First-principles data

* RbCdYBr5Cl (P1): r2SCAN maximum zone-centre phonon frequency ω_max of the modelled cell 247.8 cm^-1, formation energy referenced to the P312 phases of RbCdYBr6 and RbCdYCl6 -0.814 meV/atom
* MgYZn2Ga (I-4m2): LDA formation energy per atom -0.38 eV per atom
* Zn5S4Se (I-4): PBEsol C13 62.24 GPa, C33 103.2 GPa, C44 46.47 GPa, ν_H 0.308, polycrystalline P-wave velocity 5.186 km/s, transverse acoustic velocity v_T in polycrystalline form 2.733 km/s
* TaPdGe (P63mc): r2SCAN formation energy per atom -0.26 eV per atom